Computed values

When tetragonal AgMg2InTe4 (I-4, #82) is calculated with r2SCAN+rVV10, the ΔEf is -0.7 eV atom⁻¹.
We ran r2SCAN on tetragonal FeCo4 (I4/m, #87) and found that its magnetization M is 2.1 Bohr magnetons per atom. As measured, Fe0.2Co0.8 (alloy) has a saturation moment per atom of 1.95 μB.